| crystal | space group | system | method | remark | E_form [eV] |
|---|---|---|---|---|---|
| K3ScCl6 | R-3 | neutral Cl vacancy, 30-atom cell, from the pure elements | WC | doubtful: it includes the strain energy of another functional's geometry | 3.93 |
| tetragonal Al1 Ga3 La2 Rh4 | P4̄m2, no. 115 | Al_Rh (q = 0) (site 1 of 3), 30-atom supercell, referenced to the pure elements | r2SCAN | - | 1.26 |
| trigonal In2 Mg6 Rh1 | P31m, no. 157 | V_In (q = 0), 54-atom supercell, referenced to the pure elements | r2SCAN | - | 1.13 |
| N2 O6 Pd1 | - | V_N (q = 0) in a sheet, 36-atom supercell, referenced to the pure elements | SCAN | doubtful: it includes the strain energy of another functional's geometry | 1.84 |
| monoclinic Al1 F4 Tl1 | C2/c, no. 15 | V_Al (q = 0), 24-atom supercell, referenced to the pure elements | HSE06 | doubtful: it includes the strain energy of another functional's geometry | 12.66 |
| rhombohedral Al4 Cd1 P4 Se1 | R3m, no. 160 | Al_P (q = 0) (site 1 of 4), 40-atom supercell, referenced to the pure elements | r2SCAN | doubtful | 3.91 |
| monoclinic Ag6 Al6 La1 | C2/m, no. 12 | Bᵢ (q = 0), 26-atom supercell, referenced to the pure elements | HSE06 | doubtful: it includes the strain energy of another functional's geometry | 1.82 |
| monoclinic Al2 Cu1 Ti3 | P2/m, no. 10 | V_Al (q = 0) (site 2 of 3), 24-atom supercell, referenced to the pure elements | HSE06 | doubtful: it includes the strain energy of another functional's geometry | 3.05 |
| orthorhombic Cu1 S3 Sr1 Y1 | Cmcm, no. 63 | V_Y (q = 0), 36-atom supercell, referenced to the pure elements | SOGGA | doubtful: it includes the strain energy of another functional's geometry | 7.98 |
| tetragonal Au12 In1 Pd3 | P4/mmm, no. 123 | V_Pd (q = 0) (site 1 of 2), 32-atom supercell, referenced to the pure elements | PBEsol | - | 0.91 |
| orthorhombic Al1 As2 In1 | Amm2, no. 38 | Al_As (q = 0) (next to 1 Al, 1 As and 2 In), 48-atom supercell, referenced to the pure elements | r2SCAN | - | -0.06 |
| orthorhombic Ta7 W5 | Cmmm, no. 65 | W_Ta (q = 0) (next to 8 Ta), in the tungsten-rich limit, using a cell of 24 atoms | PET-OMat-S (machine-learned potential) | - | -0.33 |
| monoclinic Al2 As1 Ga2 Sb3 | Pm, no. 6 | V_Ga (q = 0) (site 2 of 4), 32-atom supercell, referenced to the pure elements | HSE06 | doubtful: it includes the strain energy of another functional's geometry | 2.99 |
| trigonal Hf1 Ir2 Sc2 | P3̄m1, no. 164 | Hf_Ir (q = 0), 45-atom supercell, referenced to the pure elements | PBEsol | - | 4.42 |
| RbNaPtF6 | P312 | neutral F vacancy, 27-atom cell, from the pure elements | PBEsol | - | 3.66 |
| trigonal As1 Pd1 Zr1 | P31m, no. 157 | Asᵢ (q = 0), 27-atom supercell, referenced to the pure elements | PET-OMat-S (machine-learned potential) | - | 3.25 |
| triclinic Ge8 S3 Se5 | P1, no. 1 | S_Se (q = 0) (site 3 of 4), 32-atom supercell, referenced to the pure elements | r2SCAN+rVV10 | - | -0.24 |
| hexagonal C2 Hf3 Sn1 | P6₃/mmc, no. 194 | V_C (q = 0), 36-atom supercell, referenced to the pure elements | r2SCAN+SOC | doubtful: it includes the strain energy of another functional's geometry | 3.27 |
| In3GaAl3As7 | Imm2 | neutral As vacancy (site 6 of 7), 28-atom cell, from the pure elements | PBEsol | - | 2.71 |
| KGdPdO3 | C2/m | neutral Gd vacancy, 36-atom cell, from the pure elements | HSE06 | doubtful: it includes the strain energy of another functional's geometry | 11.88 |
| tetragonal As1 Ca1 F1 Rh1 | P4/nmm, no. 129 | V_As (q = 0), 32-atom supercell, referenced to the pure elements | SG4 | doubtful: it includes the strain energy of another functional's geometry | 1.84 |
| rhombohedral La1 Na1 O6 Ti2 | R3, no. 146 | V_Ti (q = 0) (site 2 of 2), 40-atom supercell, referenced to the pure elements | vdW-DF-cx | doubtful: it includes the strain energy of another functional's geometry | 15.22 |
| InGa2Al5N8 | P3m1 | neutral N vacancy (site 7 of 8), 64-atom cell, from the pure elements | r2SCAN | - | 5.05 |
| trigonal As1 B6 P2 Sb3 | P3m1, no. 156 | V_B (q = 0) (next to 3 As and 1 Sb), 48-atom supercell, referenced to the pure elements | LDA | doubtful: it includes the strain energy of another functional's geometry | 1.62 |